DFT results

* Sn replacing Al at the (112)[11̄0] STGB in θ-CuAl₂, solute at its minimum-energy site, area per solute 0.83 nm²: r2SCAN meta-GGA closest Sn-Cu separation at the solute atom 2.56 Å, closest Sn-Al separation at the solute atom 2.74 Å, Voronoi polyhedral volume of the Sn solute atom 19.2 Å^3